Calculated properties

- amorphous HfO2 with 6.7×10¹⁴ OH/cm², reaction [C6H6N]* + Hf(OiPr)4 → OiPr* + [C6H6N]Hf(OiPr)3 (Hf(OiPr)4 = tetraisopropoxohafnium) at a full inhibitor layer of aniline (bound by aniline + OH* → C6H6N* + H2O; 4.2 per nm²), in-plane cell area 1.19 nm², pressure of the gas 10 Pa: transition-state theory on optB88-vdW//r²SCAN+rVV10 (remark: not checked against measurements; crowded by its periodic images; from a constrained structure, not a true saddle; one patch of a glass that a learned potential made; with estimated vibrations) Arrhenius activation energy at 250 °C, relative to the adsorbed state 1.66 eV, log10 of the surface reaction rate constant relative to the adsorbed state, k in s⁻¹, T = 250 °C -5.1